compound, method, remark, result
PbTiO3/SrSnO3 heterojunction on NdScO3(001), a dielectric-dependent hybrid + SOC, -, hole barrier from the first layer into the second layer 1.80 eV; calculated band gap of the first layer 2.33 eV; calculated band gap of the second layer 4.41 eV
Al0.125Ga0.875As0.375Sb0.625/Si0.0625Ge0.875Sn0.0625 heterojunction on ZnS0.4Te0.6(110), HSE06 + SOC, -, hole barrier from the first layer into the second layer -0.143 eV; calculated band gap of the first layer 0.822 eV
GaAs/Ge0.875Si0.125 heterojunction on GaAs(110), HSE06 + SOC, -, hole barrier from the first layer into the second layer -0.502 eV; calculated band gap of the first layer 1.30 eV; calculated band gap of the second layer 0.764 eV
KSbO3/NaSbO3 on SrTiO3(001), a dielectric-dependent hybrid + SOC, -, hole barrier from the first layer into the second layer 0.243 eV; calculated band gap of the first layer 1.44 eV; calculated band gap of the second layer 3.31 eV
NaSbO3/AgTaO3 on LSAT(001), a dielectric-dependent hybrid + SOC, -, hole barrier from the first layer into the second layer -1.64 eV; calculated band gap of the first layer 3.63 eV; calculated band gap of the second layer 3.07 eV
ZnO/Zn0.625Mg0.375O heterojunction on ZnO(10−10), HSE06 + SOC, this method failed a lab check: barrier for holes, hole barrier from the first layer into the second layer 0.351 eV
Mg0.0625Zn0.9375Se/AlP0.75As0.25 heterojunction on GaAs0.4375P0.5625(110), HSE06 + SOC, -, hole barrier from the first layer into the second layer -0.110 eV; calculated band gap of the first layer 2.37 eV; calculated band gap of the second layer 2.11 eV
InP0.6875As0.3125/Zn0.6875Hg0.3125Te heterojunction on InAs(110), HSE06 + SOC, -, hole barrier from the first layer into the second layer -0.425 eV; calculated band gap of the first layer 0.671 eV; calculated band gap of the second layer 1.12 eV
CaSnO3/NaSbO3 on LSAT(001), a dielectric-dependent hybrid + SOC, -, hole barrier from the first layer into the second layer 0.226 eV; calculated band gap of the first layer 5.33 eV; calculated band gap of the second layer 3.63 eV
Ga0.0625Al0.9375N/AlN heterojunction on AlN(0001), HSE06 + SOC, this method failed a lab check: barrier for holes, hole barrier from the first layer into the second layer 0.0115 eV
PbTiO3/Na0.5K0.5SbO3 heterojunction on LSAT(001), a dielectric-dependent hybrid + SOC, -, hole barrier from the first layer into the second layer 1.98 eV; calculated band gap of the first layer 2.30 eV; calculated band gap of the second layer 2.82 eV
PbTiO3/NaSbO3 heterojunction on LaAl0.5Ga0.5O3(001), a dielectric-dependent hybrid + SOC, -, hole barrier from the first layer into the second layer 2.31 eV; calculated band gap of the first layer 2.24 eV; calculated band gap of the second layer 3.76 eV
BiGaO3/NaSbO3 heterojunction on LaGaO3(001), a dielectric-dependent hybrid + SOC, -, hole barrier from the first layer into the second layer 1.70 eV; calculated band gap of the first layer 3.23 eV; calculated band gap of the second layer 3.39 eV
PbGe0.75Ti0.25O3/CaSnO3 heterojunction on SrTiO3(001), a dielectric-dependent hybrid + SOC, -, hole barrier from the first layer into the second layer 1.70 eV; calculated band gap of the first layer 2.62 eV; calculated band gap of the second layer 5.19 eV
AlAs0.25Sb0.75/CdS0.1875Se0.8125 on GaSb(110), HSE06 + SOC, -, hole barrier from the first layer into the second layer 1.18 eV; calculated band gap of the first layer 1.46 eV; calculated band gap of the second layer 1.44 eV
β-Ga2O3/β-Al1.25In0.25Ga0.5O3 on β-Ga2O3(001), a dielectric-dependent hybrid + SOC, this method failed a lab check: barrier for holes, hole barrier from the first layer into the second layer 0.231 eV
In0.1875Al0.3125Ga0.5N/AlN heterojunction on Al0.625Ga0.375N(0001), HSE06 + SOC, this method failed a lab check: barrier for holes, hole barrier from the first layer into the second layer 0.724 eV
PbTiO3/NaSb0.5Ta0.5O3 heterojunction on CaTiO3(001), a dielectric-dependent hybrid + SOC, -, hole barrier from the first layer into the second layer 2.17 eV; calculated band gap of the first layer 2.17 eV; calculated band gap of the second layer 5.59 eV
Al0.8125Ga0.1875As0.3125P0.6875/ZnS0.25Se0.75 on GaAs0.375P0.625(110), HSE06 + SOC, -, hole barrier from the first layer into the second layer 0.373 eV; calculated band gap of the first layer 2.09 eV; calculated band gap of the second layer 2.52 eV
Sr0.5Pb0.5Hf0.5Sn0.5O3/SrTi0.5Hf0.5O3 heterojunction on Sr0.5Pb0.5Hf0.5Sn0.5O3(001), a dielectric-dependent hybrid + SOC, -, hole barrier from the first layer into the second layer 0.661 eV; calculated band gap of the first layer 4.53 eV; calculated band gap of the second layer 4.54 eV
SrSnO3/BiIn0.75Sc0.25O3 heterojunction on BiIn0.75Sc0.25O3(001), a dielectric-dependent hybrid + SOC, -, hole barrier from the first layer into the second layer -1.29 eV; calculated band gap of the first layer 4.14 eV; calculated band gap of the second layer 3.59 eV
In0.4375Al0.5625P/ZnSe on Ge(110), HSE06 + SOC, -, hole barrier from the first layer into the second layer 0.207 eV; calculated band gap of the first layer 2.20 eV; calculated band gap of the second layer 2.32 eV
β-Ga2O3/β-AlGaO3 heterojunction on β-Ga2O3(010), a dielectric-dependent hybrid + SOC, this method failed a lab check: barrier for holes, hole barrier from the first layer into the second layer 0.0169 eV
Pb0.5Ca0.5SnO3/AgNbO3 heterojunction on SrTiO3(001), a dielectric-dependent hybrid + SOC, -, hole barrier from the first layer into the second layer 0.0657 eV; calculated band gap of the first layer 3.51 eV; calculated band gap of the second layer 2.18 eV
In0.75Ga0.25As0.5625P0.4375/In0.3125Al0.6875As0.875P0.125 heterojunction on InP(001), HSE06 + SOC, -, hole barrier from the first layer into the second layer 0.141 eV; calculated band gap of the first layer 0.894 eV
Ca0.5Sr0.5SnO3/NaTaO3 heterojunction on SrTiO3(001), a dielectric-dependent hybrid + SOC, -, hole barrier from the first layer into the second layer -0.356 eV; calculated band gap of the first layer 5.00 eV; calculated band gap of the second layer 4.45 eV
β-Al0.25In0.25Ga1.5O3/β-AlGaO3 heterojunction on β-Ga2O3(−201), a dielectric-dependent hybrid + SOC, this method failed a lab check: barrier for holes, hole barrier from the first layer into the second layer 0.303 eV
Ge/Mg0.75Zn0.25S heterojunction on GaAs(110), HSE06 + SOC, -, hole barrier from the first layer into the second layer 2.98 eV; calculated band gap of the first layer 0.711 eV; calculated band gap of the second layer 3.98 eV
Ga0.6875In0.3125N/Al0.9375In0.0625N heterojunction on In0.0625Ga0.9375N(0001), HSE06 + SOC, this method failed a lab check: barrier for holes, hole barrier from the first layer into the second layer 0.829 eV
Ga0.8125In0.1875P/ZnSe0.75S0.25 heterojunction on In0.25Ga0.75P(110), HSE06 + SOC, -, hole barrier from the first layer into the second layer 0.549 eV; calculated band gap of the first layer 2.20 eV; calculated band gap of the second layer 2.52 eV
CdTe0.6875Se0.3125/InSb heterojunction on CdTe0.6875Se0.3125(110), HSE06 + SOC, -, hole barrier from the first layer into the second layer -1.01 eV; calculated band gap of the first layer 1.13 eV
PbTiO3/YScO3 heterojunction on SrTiO3(001), a dielectric-dependent hybrid + SOC, -, hole barrier from the first layer into the second layer 1.17 eV; calculated band gap of the first layer 2.41 eV; calculated band gap of the second layer 6.84 eV